LiTiPdGa [No. 216] (temperature: 300, doping: 20) was studied in r2SCAN's bands with HSE06's correction to the gap (with spin-orbit coupling), where its theoretical signed energy gap E_g including SOC (negative for overlapping bands) equals 1.16 eV. NaAl3P2Se2 [P-4m2] (temperature: 300, doping: 20) was studied in r2SCAN's bands with HSE06's correction to the gap (with spin-orbit coupling), where its theoretical signed energy gap E_g including SOC (negative for overlapping bands) equals 2.59 eV. K3Cu3Sb2 [R-3m] (temperature: 300, doping: 20) was studied in r2SCAN's bands with HSE06's correction to the gap (with spin-orbit coupling), where its theoretical signed energy gap E_g including SOC (negative for overlapping bands) equals 1.81 eV. Within r2SCAN's bands with HSE06's correction to the gap (with spin-orbit coupling), Na2GeB3 [No. 166] (temperature: 300, doping: 20) is found to have a theoretical signed energy gap E_g including SOC (negative for overlapping bands) of 1.66 eV. Within r2SCAN's bands with HSE06's correction to the gap (with spin-orbit coupling), RbZnAs [No. 194] (temperature: 300, doping: 20) is found to have a theoretical signed energy gap E_g including SOC (negative for overlapping bands) of 1.01 eV. SrCuAs [No. 194] (temperature: 300, doping: 20) was studied in r2SCAN, where its theoretical signed energy gap E_g including SOC (negative for overlapping bands) equals 0.07 eV.